Compound; Space group; Method; Result
Sc3Se2S2; C2/m; r2SCAN meta-GGA; "proportion of the positive part of the thermal expansion coefficient α at 300 K cancelled by phonons with Grüneisen parameter γ < 0, from the r2SCAN functional 0.00 %; mean linear thermal expansion coefficient at 300 K within the full quasi-harmonic approximation (r2SCAN) 12.4 10⁻⁶/K"
Sr2TiMoO6; Fm-3m; r2SCAN meta-GGA; "E_p,mid/E_p,max of the three principal plasma energies 1; solar absorptance α_s (flat surface) 63 %; visible light transmittance of a film 200 nm thick 17 %; LSPR quality factor −ε′/ε″ (λ = 555 nm) 0.00; power reflection coefficient at 555 nm 5 %"
Sc4BiSi2O4; I4/mmm; r2SCAN meta-GGA; "volumetric mass density 4.80 g/cm³; ΔE vs. competing phases 85 meV atom⁻¹; E_coh per atom 6.02 eV per atom; electronic density of states at the Fermi level N(E_F) 0.13 per eV per atom"
NaCl-type LaTe; -; GGA-PBEsol; "G-modulus 23 GPa; elastic modulus (E) 62 GPa"